Calculated properties

crystal  theory  remark  result
amorphous tantalum hafnium oxide (Hf/(Ta+Hf) = 0.27)  r2SCAN+rVV10  a learned potential made the glass  density 8.050 g/cm³; Young's modulus 108 GPa; mean coordination of the cations 5.91; mean bond length 2.006 Å; formation energy -3.19 eV/atom
amorphous C67H33 at 2.789 g/cm³  r2SCAN+rVV10  a learned potential made the glass  Young's modulus 553 GPa; mean coordination 3.78; mean bond length 1.498 Å; formation energy 0.360 eV/atom; pressure 35 GPa
amorphous indium germanium tin tungsten oxide (Ge/(In+Ge+Sn+W) = 0.24, Sn/(In+Ge+Sn+W) = 0.23, W/(In+Ge+Sn+W) = 0.08)  r2SCAN+rVV10  a learned potential made the glass  density 6.203 g/cm³; Young's modulus 91.6 GPa; mean coordination of the cations 5.44; mean bond length 2.041 Å; formation energy -1.82 eV/atom
amorphous indium gallium aluminum tin oxide (Ga/(In+Ga+Al+Sn) = 0.25, Al/(In+Ga+Al+Sn) = 0.24, Sn/(In+Ga+Al+Sn) = 0.2)  r2SCAN  a learned potential made the glass  static dielectric constant 12.4